Simulation summary

Compound	Space group	Method	Remark	Result	expt.
Pb2TiNbO6	#123	LDA	-	crystal density 8.819 g cm⁻³; mean NN distance 2.111 angstrom; cell length a 3.943 angstrom; unit-cell edge length c 7.885 angstrom; mean Nb-site bond distance (CN = 6) 1.976 angstrom	-
ZrRuN2	R-3m	r2SCAN	-	crystal density 8.594 g cm⁻³; mean NN distance 2.199 angstrom; cell length a 3.307 angstrom; unit-cell edge length c 13.48 angstrom; mean Ru-site bond distance (CN = 6) 2.181 angstrom	-
cadmium sulfide	#194	PBEsol	-	crystal density 5.999 g cm⁻³; mean NN distance 2.714 angstrom; cell length a 3.809 angstrom; unit-cell edge length c 6.365 angstrom; closest interatomic contact involving cadmium 2.714 angstrom	CdS (hexagonal, P63mc): density 4.82 g/cm³ (298 K)
PdS	P63/mmc	PBE	-	crystal density 6.978 g cm⁻³; mean NN distance 2.545 angstrom; cell length a 3.636 angstrom; unit-cell edge length c 5.757 angstrom; closest interatomic contact involving palladium 2.545 angstrom	PdS (tetragonal, P42/m): density 6.728 g/cm³ (single crystal)
MoGe	#191	PBE	doubtful	crystal density 7.655 g cm⁻³	-
H2CdTiO4	#6	PBEsol	-	crystal density 4.976 g cm⁻³; mean NN distance 1.419 angstrom; cell length a 4.638 angstrom; lattice parameter b 3.084 angstrom; unit-cell edge length c 5.281 angstrom; angle between the a and c axes of the conventional cell 91.05 deg	-
Zr6CoAlSb	#189	PBEsol	-	crystal density 6.930 g cm⁻³; mean NN distance 2.756 angstrom; cell length a 7.840 angstrom; unit-cell edge length c 6.797 angstrom	-
Ag6AlSb	Pmm2	PBEsol	-	crystal density 9.463 g cm⁻³; mean NN distance 2.845 angstrom; cell length a 4.702 angstrom; lattice parameter b 5.877 angstrom; unit-cell edge length c 5.055 angstrom; mean Al-site bond distance (CN = 12) 2.886 angstrom	-
GaB3PSb2As	Pm	r2SCAN	-	crystal density 5.390 g cm⁻³; mean NN distance 2.150 angstrom; cell length a 6.093 angstrom; lattice parameter b 3.592 angstrom; unit-cell edge length c 6.356 angstrom; angle between the a and c axes of the conventional cell 90.14 deg	-
PtFe	R-3m	PBEsol	-	crystal density 15.42 g cm⁻³; mean NN distance 2.660 angstrom; cell length a 2.687 angstrom; unit-cell edge length c 12.96 angstrom; mean Fe-site bond distance (CN = 12) 2.674 angstrom	PtFe (tetraferroplatinum, tetragonal, P4/mmm): density 15.16 g/cm³
Pb2Si4CGe5	#156	PBE	-	crystal density 5.439 g cm⁻³; mean NN distance 2.380 angstrom; cell length a 3.777 angstrom; unit-cell edge length c 22.29 angstrom; mean Pb-site bond distance (CN = 4) 2.953 angstrom	-
FeRhNi2	#225	PBE	doubtful: a missing or small moment may come from starting with too little spin, or none	crystal density 9.800 g cm⁻³; mean NN distance 2.477 angstrom; cell length a 5.720 angstrom; mean Rh-site bond distance (CN = 8) 2.477 angstrom	-